Ba2ZnAs2 (barium zinc arsenide) (Ibam) | the RPA on formation and cohesion (on r2SCAN's orbitals) (remark: from grey As) | formation energy in the random phase approximation: -1.13 eV atom⁻¹